Simulation summary

| Compound | Symmetry | System | Method | Calculated band gap [eV] | expt. |
|---|---|---|---|---|---|
| Ni-Zn-Ga compound Ni6ZnGa8 | R-3 | (0001) slab, 9.7 Å thick film | N12 | 0.00 | - |
| Y-Mn-Sn compound Y6MnSn2 | - | (10-10)-oriented film, thickness: approx. 14 Å, indexing: ordered cell, substitution: Pb for outermost Sn | HSE12 | 0.00 | - |
| vanadium tin tantalum selenide (VSn2TaSe8) | P2/m | - | v2-sregTM | 0.00 | - |
| Fr2TaOCl5 | I4mm | (100) slab, 10.6 Å thick film | r²SCAN+D3(BJ)-ATM | 3.02 | - |
| HgSn3SbAs | P21/m | - | HSE06 | 0.00 | - |
| Sb2Te3 | P-3m1 | 2D slab, 1 layer thick | HSE06+D3 | 1.07 | bulk Sb2Te3 (rhombohedral, R-3m): band gap = 0.3 eV |
| Li3UO4 | I4/mmm | (100) surface, 4.4 Å film | PBEsol | 0.20 | - |
| Ag-Cu compound AgCu7 | P4/mmm | (110) slab, 7.4 Å thick film | HSE06 | 0.00 | - |
| Ba2Cu2PSb | Amm2 | - | PBEsol | 0.00 | - |
| strontium copper arsenide (SrCuAs) | - | (11-20)-oriented film, thickness: approx. 8 Å, indexing: ordered cell, substitution: Sb for outermost As | BLYP | 0.00 | - |
| Co2ZnSi | - | (110) film, about 11 Å thick (on the ordered crystal's own axes) | HSEsol | 0.00 | - |
| zirconium tin oxide (ZrSnO4) | C2/c | (001) slab, 7.6 Å thick film | r2SCAN | 3.05 | - |
| Zr8N2O | C2/m | (010) slab, 11.5 Å thick film | HSE06 | 0.00 | - |
| Sc3As2S | Immm | (010) slab, 10.7 Å thick film | HSE03 | 0.00 | - |
| Ga2PAs | - | (010)-oriented film, film thickness ca. 14 Å, Miller–Bravais indices {11-20} in the hexagonal parent, N substitution at the outermost As positions | HSE06 | 0.85 | - |
| Y-Zr-Bi compound YZrBi | I4/mmm | (100) slab, 6.4 Å thick film | HSE03+SOC | 0.00 | - |
| magnesium mercury telluride (MgHg2Te3) | Cmc2_1 | - | HSE06 | 1.07 | - |
| Nb2WMo4 | Fmm2 | (100) surface, 6.3 Å film | HISS | 0.00 | - |
| platinum gallium silicide (PtGaSi) | P4/nmm | (101) slab, 10.1 Å thick film | r2SCAN | 0.00 | - |
| Ta-Ni-Al compound TaNiAl2 | - | (110)-oriented film, thickness: approx. 8 Å, indexing: ordered cell, substitution: Ga for outermost Al | PBEsol | 0.00 | - |
| Bi4Se3S5 | Cm | - | r²SCAN0 | 2.39 | - |
| Mg-Au-Ga compound Mg4Au3Ga | P4/mmm | (110) slab, 6.9 Å thick film | r2SCAN | 0.00 | - |
| TaCu5 | - | (101) film, about 10 Å thick ({301} on the underlying tetragonal axes) | HSE06 | 0.00 | - |
| Po | Pm-3m | (111) surface, 11.4 Å film | HSE12s | 0.00 | bulk Po (Pm-3m): band gap = 0 eV (metallic, no gap) |